Computed values

Crystal; Case; Theory; Remark; ¹¹⁵In nuclear quadrupole coupling constant (C_Q) [MHz]; Electric field gradient asymmetry parameter
InGaZnO4 in a low-density amorphous state at 4.75 g/cm³; "In atom (bonded to 4 O and 1 H; to 5 O without the defect; 2.21 Å from the defect) at an O vacancy holding one H (charge -1; as H on metal; the missing O was bonded to 2 In and 1 Ga; nearest metals Ga at 1.6 Å, In at 2.3 Å, Ga at 3.3 Å, In at 3.6 Å and In at 3.7 Å)"; r²SCAN; "such values missed their lab check, which had only other elements; a learned potential made the glass; metals trap two of the electrons, and in HSE06 such forms are almost never as stable as charge +1"; -250; 0.35